CaMo5O8 [P2_1/c]; HSE; formation energy: -1.96 eV/atom
AgTe2 [Pa-3]; r²SCAN; formation energy: -0.04 eV/atom
HfI6Mn [P-31c]; r²SCAN+rVV10; volume: 37.3 Å³/atom
Mg3NiO4 [Pm-3m]; r²SCAN+U with independent particles and r²SCAN+U's gap, at long wavelengths; long-wave birefringence by independent particles: 0.000; long-wave refractive index by independent particles: 1.89